orthorhombic RuIrO4 (Cmmm), V_O[0] (next to 2 Ir and 1 Ru), under -1.5% of biaxial strain in the (100) plane ({110} on the underlying tetragonal axes), 24-atom cell / SCAN / density of states within about 0.4 eV of the Fermi level 0.482 states/eV per atom
monoclinic arsenic(III) selenide (P21/c), sheet, 1 layer / r2SCAN+D3(BJ) / electron affinity 3.61 eV
hexagonal rubidium graphite (P6/mmm) / PET-OMat-S (machine-learned potential) / volume 13.9 Å³ per atom
Cu3Au-type La3In, V_La[0], 32-atom cell, In-rich / PET-MAD-S 1.6 (machine-learned potential) / defect formation energy 0.34 eV
β-trigermanium tetranitride (P63/m) / DFT (LDA) / calculated widest gap near the Fermi level 2.277 eV / calculated gap between filled and empty levels 2.277 eV
TaNbP2 (Imm2), (010) surface, 8.4 Å film / DFT (r2SCAN) / mean distance to the nearest neighbour 2.460 Å / distance between the film's outermost nuclei 6.695 Å / shortest distance between two atoms 2.359 Å
trigonal Ag3ClBr2 (P-3m1), Hg_Ag (next to 3 Br and 3 Cl), 1 in 12 / PBE+D4 (remark: doubtful) / net spin moment of the cell 0.009 μB / largest spin moment on one atom 0.003 μB
rhombohedral scandium(III) oxide (R-3c) / r2SCAN+rVV10 / bulk modulus 193 GPa [experimental value: Sc2O3 (Ia-3): bulk modulus = 154 GPa]
rhombohedral Li2NbBiO6 (R-3) / BLYP / mean electron mass 0.71 electron masses
monoclinic ordered Hf0.5Zr0.5O2(010) surface (P21/m), 7.2 Å film / CHGNet 0.3.0+D3(BJ) (machine-learned potential) / surface energy 1.15 J/m²
rhombohedral SrAg4AsSb (R3m), Ge_As, 1 in 4 / MS2 (remark: doubtful: it includes the strain energy of another functional's geometry) / substitution energy 0.48 eV
Al4Hf2C5 (R-3m), In substituting for Al (site 1 of 2), 25% In / MS2 / density of states within about 0.4 eV of the Fermi level 0.114 states/eV per atom